{"formula": "BaO6SrZr2 (100) surface", "sg": "I-42m, no. 121", "case": "11.8 Å film", "xc": "rigid-ion Morse (force field)", "γ_surf [J/m^2]": 1.95}
{"formula": "AsIn3PSb (010) surface", "sg": "Imm2, no. 44", "case": "6.6 Å film", "xc": "r²SCAN", "γ_surf [J/m^2]": 0.57}
{"formula": "As2B3Sb (11-20) surface", "sg": "P3m1, no. 156", "case": "3.5 Å film", "xc": "PW91", "remark": "doubtful: it includes the strain energy of another functional's geometry", "γ_surf [J/m^2]": 0.89}
{"formula": "HfN2W (11-20) surface", "sg": "P-6m2, no. 187", "case": "8.7 Å film", "xc": "DFT-LDA", "γ_surf [J/m^2]": 2.83}
{"formula": "zinc-blende CdS", "sg": "F-43m", "case": "(110) surface, 16.8 Å film", "xc": "DFT-LDA", "γ_surf [J/m^2]": 0.60}
{"formula": "D022 Al3V (100) surface", "sg": "I4/mmm, no. 139", "case": "5.7 Å film", "xc": "GGA-PBE", "γ_surf [J/m^2]": 1.90}
{"formula": "P2TaV (100) surface", "sg": "Imm2, no. 44", "case": "9.7 Å film", "xc": "vdW-DF", "remark": "doubtful: it includes the strain energy of another functional's geometry", "γ_surf [J/m^2]": 2.56}
{"formula": "Pb2SSe (100) surface", "sg": "Pmn21, no. 31", "case": "8.6 Å film", "xc": "MACE-MPA-0 (machine-learned potential)", "γ_surf [J/m^2]": 0.21}
{"formula": "alpha-Al2O3 (10-11) surface", "case": "6.0 Å film", "xc": "r2SCAN+D3(BJ)", "γ_surf [J/m^2]": 1.69, "measured": "Al2O3 (R-3c): mean surface energy 1 J/m² (from equilibrium with liquid nickel, sessile drop)"}
{"formula": "Ge2NiPd (100) surface", "sg": "Pmn21, no. 31", "case": "14.3 Å film", "xc": "optB88-vdW", "remark": "doubtful: it includes the strain energy of another functional's geometry", "γ_surf [J/m^2]": 1.37}
{"formula": "AlO4Ta (110) surface", "sg": "I41md, no. 109", "case": "4.6 Å film", "xc": "SevenNet-l3i5 (machine-learned potential)", "γ_surf [J/m^2]": 0.96}
{"formula": "BeS3Zn2 (11-20) surface", "sg": "P3m1, no. 156", "case": "7.3 Å film", "xc": "LAK", "remark": "doubtful: it includes the strain energy of another functional's geometry", "γ_surf [J/m^2]": 0.49}
{"formula": "zinc blende CTa (110) surface", "case": "3.4 Å film", "xc": "r2SCAN+SOC", "remark": "doubtful: it includes the strain energy of another functional's geometry", "γ_surf [J/m^2]": 2.55, "measured": "CTa (phase not stated): mean surface energy 1.29 J/m² (1373 K)"}
{"formula": "Zr2AlN", "sg": "P63/mmc", "case": "(10-10) surface, 11.3 Å film", "xc": "PET-OMat-S (machine-learned potential)", "γ_surf [J/m^2]": 1.95}
{"formula": "Cd2SSe (11-20) surface", "sg": "R-3m, no. 166", "case": "3.9 Å film", "xc": "GGA-PBEsol", "γ_surf [J/m^2]": 0.44}
{"formula": "CaHfO2Te", "sg": "I4mm", "case": "(100) surface, 7.6 Å film", "xc": "GGA-PBE", "γ_surf [J/m^2]": 0.53}